MoO2Cl2 adsorbed on a full inhibitor layer of acetic acid (bound by AcOH + OH* → C2H3O2* + H2O; 5.4 per nm²), less one molecule per cell, on OH-terminated amorphous Al2O3 (7.2 OH nm⁻²) (at a gas pressure of 10 Pa, in a 1.11 nm² simulation cell) was studied in transition-state theory on rev-vdW-DF2//r²SCAN+rVV10 (remark: not checked against measurements; one patch of a glass that a learned potential made; the reference layer relaxed to a lower form; the slab has a lower form; with estimated vibrations), where its log10 of the equilibrium fractional coverage by the intact molecule, ignoring reactions (400 °C) equals -7.0.

An O atom (neighbours In at 2.08 Å (which has 3 O), In at 2.16 Å (5 O), In at 2.18 Å (5 O), In at 2.60 Å (6 O); 2.26 Å from the defect) at an O vacancy (charge +1; the missing O was bonded to 3 In; nearest metals In at 1.7 Å, In at 2.1 Å, In at 2.7 Å, In at 3.0 Å and In at 3.5 Å) in a-In–Ga–Zn–O with cation ratio In:Ga:Zn = 10:1:1 was studied in LAK on r²SCAN geometries (remark: not checked against measurements; a learned potential made the glass; the structure isn't a minimum in HSE06; this form is never the stable one in HSE06), where its isotropic ¹⁷O hyperfine coupling equals -39.0 MHz, its principal ¹⁷O hyperfine value (smallest in size) equals -23.9 MHz, its principal ¹⁷O hyperfine value (middle in size) equals -24.6 MHz and its principal ¹⁷O hyperfine value (largest in size) equals -68.4 MHz.

an isolated pair of neutral O and K atoms (lowest electronic state found, spin-unrestricted) was studied in scalar-relativistic r²SCAN, where its net number of unpaired spins (0.1 Å apart) equals 3, its net number of unpaired spins (0.125 Å apart) equals 3, its net number of unpaired spins (0.15 Å apart) equals 3, its net number of unpaired spins (0.2 Å apart) equals 3, its net number of unpaired spins (0.25 Å apart) equals 3 and its net number of unpaired spins (0.3 Å apart) equals 3.

Within RPBE, Si substituting for Co at the coincidence interface of Si-terminated CoSi2(111) with Ti(0001) (one antisite atom per 0.86 nm², matched at 7:12 surface cells, rotated by 10.9°, Ti strained by -2.2% and -2.2%) (remark: the same calculation in r2SCAN missed its lab check; an idealized interface, with no sites tried inside the Ti; the partner has distorted; the fracture surfaces are metastable; the interface was relaxed in a higher electronic state; the conductor would break within itself first) is found to have a Rice-Wang change in the work of separation per antisite atom (negative if embrittling) (antisite atom on the Ti fracture surface) of -1.78 eV.

Within r2SCAN meta-GGA, Pd migration by the vacancy mechanism in rock-salt TiN in Fm-3m (path: the lowest for long-range travel, on Ti's site, paired with a vacancy of Ti) (remark: a rival form or path lies close; not checked against measurements) is found to have a migration volume (positive if pressure raises the barrier) of 4.8 Å³, a slope of the migration barrier with tensile biaxial strain in the (001) plane (minimum over orientations) of -171 meV/%, a slope of the migration barrier with tensile biaxial strain in the (001) plane (maximum over orientations) of -119 meV/%, a slope of the migration barrier with tensile strain under uniaxial stress along [100] (minimum over orientations) of -72 meV/% and a slope of the migration barrier with tensile strain under uniaxial stress along [100] (maximum over orientations) of -29 meV/%.

Within r²SCAN+rVV10, the reaction Li* + F* + H2(g) → LiH* + HF(g) at a top Li atom (originally bonded to 5 F) on (100)-oriented LiF surface (surface unit cell of 1.18 nm²) (remark: not checked against measurements) is found to have a reaction energy of the ligand's uptake of 2.66 eV.

Within LAK + Boltzmann transport with a constant mean free path, TaH2 (tantalum dihydride) in Fm-3m (r2SCAN lattice parameters and atomic positions) (remark: the same calculation in r2SCAN missed its lab check) is found to have an apparent carrier density from the size of the mean Hall coefficient at 295 K of 3.65 ×10²² cm⁻³ and a Hall mobility at 295 K per nm of mean free path of 2.38 cm²/(V s).

CoSi2 (cobalt disilicide) in Fm-3m (fluorite-type structure, under a constant hydrostatic pressure of 4 GPa, in shear on (001) along [110], other stresses relaxed, stress and strain counted from the hydrostatic state) was studied in DFT (PBEsol) (remark: past the first instability in r2SCAN), where its true shear stress (at 28% shear strain) equals 23.3 GPa, its true shear stress (at 31.5% shear strain) equals 25.8 GPa, its true shear stress (at 35% shear strain) equals 26.5 GPa and its true shear stress (at 38.5% shear strain) equals 25.7 GPa.

Within HISS, an H interstitial near where Al2O3 meets the (0001) face of Al0.25Ga0.75N (1.4 Å into the amorphous Al2O3 from interface 1, the Ga face, (0001), of Al0.25Ga0.75N against Al2O3, bonded to 1 H at charge +1, bonded to 1 Al + 1 Ga at charge -1) (remark: one site in one model; shallow levels aren't counted; the defect moves or rebonds away from this site; its depth differs with its charge) is found to have a stable charge with the Fermi level at the VBM of Al0.25Ga0.75N of 1 e and a stable charge with the Fermi level at the CBM of Al0.25Ga0.75N of -1 e.

Within PBEsol on rescaled r²SCAN geometries, a free-standing 0.71 nm thick (111) film of Al3Sc in Pm-3m (3 atomic layers) (remark: this method missed its lab check on elements' work functions) is found to have a work function of 4.25 eV.

the reaction AlH(N(CH3)2)2* → AlH(N(CH3)2)* + N(CH3)2* on Al-terminated θ-CuAl2(001) was studied in r²SCAN+rVV10//rev-vdW-DF2 (remark: the same calculation in rev-vdW-DF2 missed its lab check), where its activation barrier from the adsorbed reactant equals 0.65 eV and its energy of the transition state relative to the gas-phase reactant equals -2.30 eV.

The reaction O-Ti(OiPr)3* + H2O → O-Ti(OH)(OiPr)2* + iPrOH (co-reactant's ligand exchange; following O-H* + Ti(OiPr)4 → O-Ti(OiPr)3* + iPrOH; the grafted Ti is bonded to one O and one OH of the surface) on hydroxylated anatase TiO2(001), with 4.7 terminal OH per nm² (1.28 nm² cell) was studied in rev-vdW-DF2//r²SCAN+rVV10 (remark: not checked against measurements), where its adsorption energy before reaction (negative if bound) equals -0.57 eV and its reaction energy (from the separated reactants to the separated products, at the best site found) equals 0.17 eV.

Within binary-encounter-Bethe (BEB) theory on Hartree-Fock orbitals with an ωB97M-V threshold, gaseous InMe(OAc) (name: (acetato)(methyl)indium) (remark: not checked against measurements) is found to have a peak total electron-impact ionization cross section of 13.6 Å² and an electron energy at the peak of the ionization cross section of 84 eV.

Within HISS, an O vacancy holding two H in amorphous In-Ga-Zn oxide (In:Ga:Zn = 2:1:3) (mean over sites) (remark: a learned potential made the glass; not checked against measurements) is found to have a transition level below conduction band (+2/0) of -0.39 eV and a transition level below conduction band (+2/0, after any downhill hop at each charge) of -0.38 eV.

Within r²SCAN with semicore states, an In atom (bonded to 5 O at 2.09 to 2.15 Å) in amorphous In-Ga-Zn oxide (In:Ga:Zn = 2:1:2) (defect-free, quenched sample 4) (remark: such values missed their lab check, which had only other elements; a learned potential made the glass) is found to have a quadrupole coupling C_Q of ¹¹⁵In of 211 MHz.

the reaction CH3N(CH3)CH2CHN(CH3)CH3* → CH3N(CH3)CH2CN(CH3)CH3* + H* on Co(0001) was studied in r²SCAN+rVV10//rev-vdW-DF2 (remark: not checked against measurements), where its reaction energy (each species adsorbed separately) equals 0.03 eV.